First-principles data

Hf₃Zr₄C₂N₅ (I4mm) by DFT-PBEsol → a 3.223 Å, c lattice constant 31.99 Å
ordered GaAs₀.₂₅Sb₀.₇₅ (R3m), Si substituting for Ga (site 3 of 4), dopant: Si, 25% by DFT-PBE → a 4.382 Å, c lattice constant 41.42 Å, ⟨dNN⟩ (dopant site, 4-fold coordination) 2.645 Å, change in average atomic volume 0.898 %
CsKMnH₆ (F4̄3m) by DFT-PBEsol → a 8.520 Å
MgSnAs₂ (R3m), In substituting for Mg, dopant: In, 25% by DFT-PBEsol → a 4.333 Å, c lattice constant 20.73 Å, ⟨dNN⟩ (dopant site, 4-fold coordination) 2.644 Å, change in average atomic volume 1.885 %